## CuGaSTe (Cc), (010) surface, 8.0 Å film
HSE06 results
calculated E_g: 2.41 eV

## Cs2PbCrCl6 (I4/m), Sb substituting for Pb, 1 in 4
MS-PBEl results
N(E) within ~0.4 eV of E_F: 0.159 states/eV per atom
spin polarization ratio near the Fermi energy: 99.57 %
M_tot per cell: 17 Bohr magnetons
maximum local spin moment: 3.775 Bohr magnetons

## Cd5SeTe4 (Imm2)
PET-OMat-S (machine-learned potential) results
lowest zone-center optical phonon frequency (negative if imaginary): 29.74 1/cm

## VNi (P4/mmm)
MEAM (force field) results
lowest zone-center optical phonon frequency (negative if imaginary): 205.0 1/cm

## HfZrAg (P4/nmm), gold-for-silver substitution, 1 out of 8
r2SCAN results
energy of substitution: -0.76 eV

## Rb₂HOBr (P2₁/m), (1 0 0) surface plane, film thickness 13.1 Å
HSE06 results
separation of the film's two opposite outermost atomic planes: 10.77 Å
shortest interatomic distance: 0.961 Å

## NiZnGeO₄ (Cmcm), fluorine-for-oxygen substitution (3-fold site), with 4.17% fluorine
DD-RSH-CAM results
remark: not the ground state; doubtful: the moment doesn't fit the electron count, so bands are partly filled on this k-mesh
calculated widest band gap in the vicinity of the Fermi level: 3.906 eV
calculated energy gap between occupied and unoccupied states: 0.000 eV
M_tot per cell: 11.75 Bohr magnetons
maximum local spin moment: 1.860 Bohr magnetons

## Mg₄CdBeS₃Te₃ (Cm)
rSCAN results
remark: doubtful: it includes the strain energy of another functional's geometry
formation enthalpy: -1.10 eV atom⁻¹